At the PBE+U level, trigonal sodium lithium manganese oxide Na12Li2Mn2O9 (P-3, no. 147) shows a cell volume per atom of 14 Å^3/atom.
At the DFT-PBEsol level, Hf3Ga2 (P4/mbm) shows a cell volume per atom of 19 Å^3/atom.